When orthorhombic Sr3Pt2Sn2 (Pbcm, #57) is calculated with r²SCAN, the mean Bader basin volume (Sr) is 20.5 Å³, the mean Bader basin volume (Pt) is 31.0 Å³ and the mean Bader basin volume (Sn) is 34.7 Å³.